{"formula": "β-Si3N4", "case": "Fe substitutional on Si, charge -2, spin 2, about Cs symmetry, nucleus: N with 2 Si at 1.66 Å and 1 Fe at 1.97 Å, 1.97 Å from the atom with the most spin", "xc": "DD-PBE0 on HSE06 geometries", "¹⁴N Fermi contact hyperfine constant [MHz]": 3.04, "dipolar hyperfine coupling T of ¹⁴N (A∥ = A_iso + 2T) [MHz]": 0.54, "integrated spin magnetization in the atom's Voronoi volume [electrons]": 0.067}